The (100) surface of SrAu2SnS4 (I222) (9.7 Å film) was studied in vdW-DF2 (remark: doubtful: it includes the strain energy of another functional's geometry), where its surface energy equals 0.6 J/m2.